Crystal	Symmetry	Case	Method	Remark	Result
tetragonal LaCuNiGe$_2$(100) surface	I-4m2, No. 119	4.2 Å film	r2SCAN	-	average nearest-neighbor distance ⟨d$_{NN}$⟩ 2.456 angstrom; slab thickness between the outermost nuclei 2.986 angstrom; shortest interatomic distance 2.338 angstrom
Y2ZrP3	I4/mmm	(100) surface, 7.7 Å film	r2SCAN	-	average nearest-neighbor distance ⟨d$_{NN}$⟩ 2.664 angstrom; slab thickness between the outermost nuclei 6.048 angstrom; shortest interatomic distance 2.568 angstrom
tetragonal CaMnSb$_2$(100) surface	P4/nmm, No. 129	8.6 Å film	PBEsol	not the ground state	average nearest-neighbor distance ⟨d$_{NN}$⟩ 2.743 angstrom; slab thickness between the outermost nuclei 6.590 angstrom; shortest interatomic distance 2.484 angstrom
trigonal Lu$_2$SnCl$_2$	P-3m1, No. 164	isolated sheet, 1 layer	r²SCAN+D3(BJ)	-	average nearest-neighbor distance ⟨d$_{NN}$⟩ 2.817 angstrom; thickness excluding van der Waals radii 6.485 angstrom; a 4.077 angstrom
HfNb$_2$Si$_2$	-	thin (100)-oriented layer, about 10 Å thick (on the ordered crystal's own axes), with Ta for the outermost Nb	PBEsol	-	average nearest-neighbor distance ⟨d$_{NN}$⟩ 2.552 angstrom; thickness excluding van der Waals radii 8.690 angstrom; first-neighbor distance from a substitutional site to the film's host atoms 2.541 angstrom
cubic V$_2$Al$_3$(110) surface	P4$_1$32, No. 213	9.4 Å film	r2SCAN	-	average nearest-neighbor distance ⟨d$_{NN}$⟩ 2.504 angstrom; slab thickness between the outermost nuclei 8.517 angstrom; shortest interatomic distance 1.895 angstrom
tetragonal PdTl$_2$Br$_2$Cl$_4$(100) surface	I4/mmm, No. 139	13.9 Å film	r2SCAN	-	average nearest-neighbor distance ⟨d$_{NN}$⟩ 2.593 angstrom; slab thickness between the outermost nuclei 13.78 angstrom; shortest interatomic distance 2.314 angstrom
Zr4Al	I4/m	(001) surface, 4.2 Å film	r2SCAN	-	average nearest-neighbor distance ⟨d$_{NN}$⟩ 2.864 angstrom; slab thickness between the outermost nuclei 2.105 angstrom; shortest interatomic distance 2.856 angstrom
NaCl-type GaTe(001) surface	-	11.6 Å film	r2SCAN	-	average nearest-neighbor distance ⟨d$_{NN}$⟩ 2.792 angstrom; slab thickness between the outermost nuclei 9.702 angstrom; shortest interatomic distance 2.768 angstrom
Ta4NbW5	P4/mmm	(101) surface, 9.4 Å film	r2SCAN	-	average nearest-neighbor distance ⟨d$_{NN}$⟩ 2.693 angstrom; slab thickness between the outermost nuclei 8.576 angstrom; shortest interatomic distance 2.568 angstrom
monoclinic Ca$_3$PdNi(010) surface	P2$_1$/m, No. 11	6.2 Å film	r2SCAN	-	average nearest-neighbor distance ⟨d$_{NN}$⟩ 2.699 angstrom; slab thickness between the outermost nuclei 5.883 angstrom; shortest interatomic distance 2.222 angstrom
cubic RuFeAl$_2$(110) surface	Fm-3m, No. 225	8.3 Å film	PBEsol	-	average nearest-neighbor distance ⟨d$_{NN}$⟩ 2.513 angstrom; slab thickness between the outermost nuclei 6.433 angstrom; shortest interatomic distance 2.505 angstrom
CoTiO3	R-3	(0001) surface, 18.4 Å film	PBEsol	-	average nearest-neighbor distance ⟨d$_{NN}$⟩ 1.892 angstrom; slab thickness between the outermost nuclei 16.73 angstrom; shortest interatomic distance 1.824 angstrom
trigonal MgIr$_2$Sn$_2$(11-20) surface	P-3m1, No. 164	8.9 Å film	r2SCAN	-	average nearest-neighbor distance ⟨d$_{NN}$⟩ 2.668 angstrom; slab thickness between the outermost nuclei 6.877 angstrom; shortest interatomic distance 2.635 angstrom
Ag4ZnIn2	C2/m	(100) surface, 11.9 Å film	r2SCAN	-	average nearest-neighbor distance ⟨d$_{NN}$⟩ 2.744 angstrom; slab thickness between the outermost nuclei 10.14 angstrom; shortest interatomic distance 2.618 angstrom
InAl3As4	P3m1	(11-20) surface, 10.2 Å film	HSE06	-	average nearest-neighbor distance ⟨d$_{NN}$⟩ 2.457 angstrom; slab thickness between the outermost nuclei 9.030 angstrom; shortest interatomic distance 2.393 angstrom
Nb2CrMn	Fm-3m	(110) surface, 4.3 Å film	r2SCAN	-	average nearest-neighbor distance ⟨d$_{NN}$⟩ 2.628 angstrom; slab thickness between the outermost nuclei 2.459 angstrom; shortest interatomic distance 2.620 angstrom
tetragonal RbNaSe(100) surface	P4/nmm, No. 129	9.6 Å film	HSE06	-	average nearest-neighbor distance ⟨d$_{NN}$⟩ 2.999 angstrom; slab thickness between the outermost nuclei 7.260 angstrom; shortest interatomic distance 2.769 angstrom
tetragonal Ti$_3$FeIr$_2$(101) surface	P4/mmm, No. 123	11.2 Å film	r2SCAN	-	average nearest-neighbor distance ⟨d$_{NN}$⟩ 2.524 angstrom; slab thickness between the outermost nuclei 10.33 angstrom; shortest interatomic distance 2.351 angstrom
Sc4GaGeC2	P-6m2	(11-20) surface, 8.2 Å film	r2SCAN	-	average nearest-neighbor distance ⟨d$_{NN}$⟩ 2.283 angstrom; slab thickness between the outermost nuclei 6.445 angstrom; shortest interatomic distance 2.129 angstrom
tetragonal Mn$_3$Co(100) surface	I4/mmm, No. 139	5.2 Å film	PBEsol	doubtful	average nearest-neighbor distance ⟨d$_{NN}$⟩ 2.373 angstrom; slab thickness between the outermost nuclei 4.318 angstrom; shortest interatomic distance 2.290 angstrom
tetragonal NpAu$_2$Si$_2$(100) surface	I4/mmm, No. 139	4.2 Å film	PBEsol	-	average nearest-neighbor distance ⟨d$_{NN}$⟩ 2.582 angstrom; slab thickness between the outermost nuclei 2.327 angstrom; shortest interatomic distance 2.493 angstrom
rhombohedral AuBi$_2$Te(11-20) surface	R-3m, No. 166	6.3 Å film	r2SCAN	-	average nearest-neighbor distance ⟨d$_{NN}$⟩ 2.903 angstrom; slab thickness between the outermost nuclei 4.502 angstrom; shortest interatomic distance 2.769 angstrom
hexagonal Co$_3$NiCu$_2$(11-20) surface	P-6m2, No. 187	7.4 Å film	r2SCAN	-	average nearest-neighbor distance ⟨d$_{NN}$⟩ 2.387 angstrom; slab thickness between the outermost nuclei 6.147 angstrom; shortest interatomic distance 2.341 angstrom